First-principles data

With PBEsol ΔSCF on r2SCAN+rVV10 geometries, we obtain for an O atom (in C8H11O2Si; bonded to C and Si; accepting an H bond from O; one of 2 alike) of the adsorbed product of the step O-H* + SiPh(OMe)3 → O-SiPh(OMe)2* + MeOH on hydroxylated α-Al2O3(0001), with 15.3 bridging OH per nm² (coverage 0.73 per nm²) (remark: its lab check passed, but had no case like this; the product may have lower forms) a core-level O 1s binding energy (from the vacuum level of the adsorbate-free surface, calibrated to one measured line) of 537.00 eV and a core-level O 1s binding-energy shift (relative to the substrate's own line) of 2.66 eV.
Calculations on gaseous BiMe (name: methylbismuth) with ωB97M-V//ωB97X-D3(BJ) yield a Bi 6p share of the orbital emptied by vertical ionization of 97 % and a root-mean-square radius of the orbital emptied by vertical ionization of 1.7 Å.
With r2SCAN meta-GGA, we obtain for an O atom (bonded to 2 In and 1 Ga; 3.28 Å from the defect) at interstitial H (charge +1; as a hydroxyl; nearest metals Ga at 2.3 Å, In at 2.6 Å, Ga at 2.6 Å, Zn at 2.7 Å and Ga at 2.9 Å) in non-crystalline InGaZnO4 (remark: not checked against measurements; a learned potential made the glass; without the cell's charged background, about 0.2 eV higher per unit of positive charge; with the core hole its sign may differ) an initial-state O 1s binding-energy shift (relative to its element's mean in the defect-free film) of 0.19 eV and an initial-state O 1s binding-energy shift (relative to the same atom without the defect) of 0.02 eV.
Calculations on dissociative electron attachment to gas-phase AlH2I yielding I⁻ and AlH2 with B2GP-PLYP-D3(BJ)//ωB97X-D3(BJ) (remark: not checked against measurements) yield a thermochemical threshold energy at 0 K of 0.69 eV.
Calculations on a C atom (bonded to H and 2 O) of intact adsorbed HCOOH on a-HfO2 with OH coverage of 6.7 nm⁻² (coverage 0.84 per nm²) with HSE06 ΔSCF on r2SCAN+rVV10 geometries (remark: its lab check passed, but had no case like this; one small patch, and a learned potential made the glass; at best metastable, as a reacted form is lower; less sure, as electrons probably drifted into a level that the hole pulls down) yield a core-level C 1s binding energy (from the vacuum level of the adsorbate-free surface, calibrated to one measured line) of 294.21 eV.
With ωB97M-V//r2SCAN+rVV10, we obtain for atomic F adsorbed on bare MgO(100) (coverage 0.71 per nm²) (remark: not checked against measurements) an adsorption energy (negative if bound) of -1.05 eV and an adsorption energy (against half a free F2 molecule) of -0.23 eV.
Calculations on an interstitial Ir atom (Ir_i) in quartz (SiO2) (P3_221) (net spin 2 μB at charge +1 and 1 μB at charge 0, in a metastable form at charge +1) with HISS (remark: such values missed their lab check) yield a vertical emission energy if radiative (electron capture at charge +1) of 1.99 eV, a vertical photoionization energy (electron release from charge 0) of 5.99 eV, a vertical emission energy if radiative (hole capture at charge 0) of 2.98 eV and a vertical photoionization energy (hole release from charge +1) of 6.99 eV.
With PBE0-D3(BJ) on r2SCAN+rVV10 geometries, we obtain for the reaction Ti-O + H2O → Ti-OH + H-O of one molecule with one Ti-O bond in glassy SrTiO3 (at one 1.78 Å bond picked as typical, with the attacked Ti bonded to 4 O, and the leaving O to 1 Ti and 3 Sr at angles of 99°, 108° and 133° to the bond) (remark: barely checked against measurements; a learned potential made the glass; other bonds change too; probably about 0.2 eV too low, to judge by coupled cluster on molecules; the search is unsure in glasses with a metal; the attacked bond doesn't fully break) a transition-state energy (relative to the free gas and the empty glass) of 0.50 eV.
Calculations on gaseous Si(CF3)⁻ (triplet, anion of: (trifluoromethyl)silicon) with ωB97X-D3(BJ) yield a Hirshfeld charge on the Si atom of -0.54 e, a Hirshfeld charge on the trifluoromethyl ligand of -0.46 e, a Hirshfeld spin population on the Si atom of 1.77 and a Hirshfeld spin population on the trifluoromethyl ligand of 0.23.
Calculations on the reaction CHCHCHCHCHCC* → CCHCHCHCHCC* + H* on Mo(110) with optB88-vdW//rev-vdW-DF2 (remark: not checked against measurements) yield a reaction energy (each species adsorbed separately) of -0.34 eV.
Calculations on As at a substitutional site neighboring Zn at a substitutional site (As_Si–Zn_Si) in diamond cubic Si (Fd-3m) (charge +1, spin 1, about C3v symmetry, nucleus: Zn with 3 Si at 2.43 to 2.44 Å and 1 As at 2.44 Å, part of the defect and with the most spin) with DD-PBE0 on HSE06 geometries (remark: the ground state is unsure; probably depends on the cell's size; the isotropic part lacks core polarization) yield an isotropic ⁶⁷Zn hyperfine coupling a of -14.0 MHz and an axial ⁶⁷Zn hyperfine coupling b (A∥ = a + 2b) of -4.23 MHz.
With HSE06 (relaxed in HSE06), we obtain for N on O's site in amorphous In2O3 (at an O site originally bonded to In at 2.17 Å, In at 2.18 Å, In at 2.29 Å, In at 2.37 Å, Fermi level at the conduction band minimum, against ½N2 and ½O2) (remark: a learned potential made the glass; not checked against measurements, and a related check on crystals missed; one site in one model) a formation energy (charge +1) of 4.47 eV, a formation energy (charge 0) of 4.69 eV and a formation energy (charge -1) of 4.72 eV.
Calculations on a Cu self-adatom on Cu(111) with 25 at.% Al in the outermost layer with r2SCAN+rVV10 (remark: the added element's arrangement is assumed) yield a distance to the nearest Cu atom (at the easiest hop's saddle) of 2.27 Å, a height above the clean surface's outermost atom (at the easiest hop's saddle) of 1.71 Å, a Bader charge (at the easiest hop's saddle) of -0.27 e and a magnitude of its Hirshfeld spin moment (at the easiest hop's saddle) of 0.00 μB.
Calculations on the electron-impact fragmentation of ZnHBr gas into the cation ZnH⁺ and the atomic anion Br⁻ with PBE0-D3(BJ)//ωB97X-D3(BJ) (remark: not checked against measurements) yield a thermochemical threshold energy at 0 K of 8.69 eV.
Calculations on the reaction H2S(g) → S(surface) + H2(g) on initially bare Ni(100), after adsorbing 1.0 S per nm² (0.96 nm² cell) with rev-vdW-DF2//r2SCAN+rVV10 (remark: r2SCAN+rVV10 missed its lab check) yield a mean reaction energy (from zero up to this coverage) of -2.80 eV.
With r2SCAN+rVV10, we obtain for cubic rocksalt (B1) ZnO with 33.3% cadmium substitution on the cation sublattice (stress-free, one quasi-random Zn32Cd16O48 cell) a volume per cation site of 21.55 Å³.